scalar-relativistic r²SCAN gives an isolated neutral Mn–Zn atom pair (lowest state found, repulsive part of V(R), classical collision of moving Zn with stationary Mn, lab-frame projectile energy) (remark: not checked against measurements) a nuclear stopping cross section at 219 eV of 378 eV Å², a nuclear stopping cross section at 657 eV of 680 eV Å², a nuclear stopping cross section at 2190 eV of 1180 eV Å² and a nuclear stopping cross section at 6570 eV of 1850 eV Å².

r²SCAN with HSE06 band edges gives a substitutional Ni impurity at the Al site (Ni_Al) in monoclinic ordered In₀.₁₂₅Al₀.₈₇₅N (Cm) (atomically ordered alloy, substitution at the 2a Wyckoff site, 4 neighbouring N atoms, average site–N distance 1.91 Å) (remark: less sure for a partly filled d or f shell; the host's gap may be too narrow; this method missed its lab check) a charge-state transition level (1+/0) referenced to the VBM of 0.68 eV, a charge-state transition level (1+/0) under the CBM of 3.85 eV, a charge-state transition level (0/1−) referenced to the VBM of 2.33 eV and a charge-state transition level (0/1−) under the CBM of 2.21 eV.

HSE06-D3(BJ)//r²SCAN+rVV10 with a ωB97M-V cluster correction predicts that the etch step (*O)3Si(OH) + HF(g) + HF(g) → (*O)2SiF(OH) + *OH + HF(g) (HF breaking the Si-O back bond, with a second HF as the proton's relay) on a-SiO₂ with a free-OH surface coverage of 1.4 groups/nm² (initial d(Si-O) = 1.62, 1.64, 1.64, 1.66 Å at the reacting Si, 1.66 Å bond broken, cell area 1.45 nm²) (remark: not checked against measurements; one patch of a glass that a learned potential made; one site of one small amorphous model; other bonds change too; the surface is metastable, as it has a lower form) has a reaction energy ΔEr (free reactants → free products) of -2.16 eV, a reaction energy before product desorption (relative to isolated reactants) of -2.72 eV and a desorption energy E_des of the volatile product of 0.56 eV.

rev-vdW-DF2 gives CH₃C(O)CHC(CH₂)O(ads) → CH₂C(O)CHC(CH₂)O(ads) + H(ads) on the Rh(211) surface a dTS(C-H), breaking bond of 1.42 Å, a transition-state imaginary-mode wavenumber with immobile slab atoms, sign dropped of 774 cm^-1, a Q_ads^TS (Bader, net) of -0.75 e and a ZPE difference between transition state and initial state of -0.15 eV.

unimolecular rate theory on ωB97M-V//PBE0-D3(BJ) predicts that gaseous Zn(C2H5)Br (10 Pa partial pressure, N₂ buffer gas at 100 Pa) (remark: this method missed its lab check on main-group rates) has a log10(k_tot/s⁻¹) for one-step unimolecular decomposition at 100 °C of -17.4, a log10(k_tot/s⁻¹) for one-step unimolecular decomposition at 200 °C of -10.9, a log10(k_tot/s⁻¹) for one-step unimolecular decomposition at 300 °C of -6.7, a log10(k_tot/s⁻¹) for one-step unimolecular decomposition at 400 °C of -3.7 and a T_dec (total one-step unimolecular decomposition rate = 0.01 s⁻¹) of 470 °C.

LDA predicts that Zn and Ge co-doped wurtzite GaN (4.17% and 4.17% of cation sites, respectively) (σ = 0, single SQS configuration, Ga₄₄Zn₂Ge₂N₄₈) (remark: not checked against measurements) has a cell parameter a of 3.153 Å and a cell length c of 5.143 Å.

r²SCAN+rVV10 gives the ligand transfer F* + GeCl4 → Cl* + GeFCl3, which hands Cl to a top Zr atom (originally bonded to 6 F) on β-ZrF4(100) (1.54 nm² cell) a Cl-Zr separation at the saddle point (bond formed in the reaction) of 2.58 Å, a Ge-F separation at the saddle point (bond formed in the reaction) of 2.08 Å, a germanium-chlorine distance in the transition-state geometry, for the bond that breaks of 2.41 Å, a fluorine-zirconium distance in the transition-state geometry, for the bond that breaks of 2.06 Å and a lower limit of the imaginary vibrational frequency at the transition state of 55 cm^-1.

transition-state theory on r²SCAN+rVV10 predicts that the reaction N-H* + Ti(NMe2)4 → N-Ti(NMe2)3* + HNMe2 (Ti(NMe2)4 = tetrakis(dimethylamido)titanium) on amorphous Si3N4 with 4.3 NH2 and 4.3 NH per nm² (1.16 nm² cell, gas at 10 Pa) (remark: this method missed its lab check on sticking probabilities; its edge-sharing tetrahedra may be unusually reactive; one patch of a glass that a learned potential made; the slab has a lower form) has a common logarithm of the net per-site reaction rate in s⁻¹ at 150 °C, competition from other reactions ignored of 0.9, a common logarithm of the net per-site reaction rate in s⁻¹ at 250 °C, competition from other reactions ignored of 0.0, a common logarithm of the net per-site reaction rate in s⁻¹ at 350 °C, competition from other reactions ignored of -0.7 and a common logarithm of the net per-site reaction rate in s⁻¹ at 450 °C, competition from other reactions ignored of -1.1.

one-shot HSE06 on r²SCAN+rVV10 orbitals and geometries gives a vacuum-separated ZrO₂ (101) slab containing 5 cation planes and constructed from the tetragonal structure (space group P42/nmc) (both surfaces with 1 × (2 F in place of one O) per 45 Å² cell each, indexed to a 3.6 Å × 3.6 Å × 5.2 Å cell) (remark: not checked against measurements; the k-mesh can miss a band edge) a depth of the bulk conduction band minimum below the mean vacuum level of the two faces of 3.29 eV.

r²SCAN with HSE06 band edges gives a substitutional Fe impurity at the Ta site (Fe_Ta) in orthorhombic Ta₃N₅ (Cmcm) (at the 4c site, 6-fold coordinated by nitrogen (mean distance 2.08 Å), iron and tantalum chemical potentials of 0 and -1.68 eV with the elements taken as zero) (remark: the defect may not keep this charge in a larger cell; not checked against measurements) a formation energy (charge -4, Fermi level at VBM) of 10.92 eV.

r²SCAN+rVV10 predicts that a surface Ru atom (bonded to H and 9 Ru, and to Si of the adsorbate; 1.2 Å below the adsorbate-free surface's top heavy atom) beside intact adsorbed SiH3(NiPr2) on Ru(0001) with a quarter monolayer of atomic oxygen adsorbed at hcp hollows in a (2×2) arrangement (adsorbate coverage of 0.99 per nm²) (remark: at best metastable, as a reacted form is lower) has an interatomic distance between bonded Ru and H atoms of 1.73 Å, a lower end of the Ru–Ru bond-length range of 2.59 Å, a longest Ru–Ru bond length of 2.72 Å and a Ru–Si bond length to the adsorbate of 2.95 Å.

HSE06-D3(BJ)//r²SCAN+rVV10 with a CCSD(T) cluster correction gives the reaction AsH3(g) + H* → AsH2* + H2(g) (exchange with a surface group; the two bonds swap partners) at a surface Ge atom on Ge(111) surface with H termination (1.25 nm² surface cell) (remark: not checked against measurements) an energy barrier measured from the adsorbed state of 2.07 eV, an energy of the transition state above the separated reactants of 1.85 eV, a ΔE‡_rev (adsorbed products) of 2.50 eV and an effective energy barrier including the desorption step (largest climb from any state to any later state) of 2.07 eV.